DFT results

Calculations on an isolated Be⁰–Al⁰ atom pair (lowest-energy electronic solution found, head-on encounter, energy as ECM) with scalar-relativistic PBE0 (remark: not checked against measurements) yield a r_min(E = 1000 eV) of 0.2297 angstrom and a r_min(E = 3000 eV) of 0.1223 angstrom.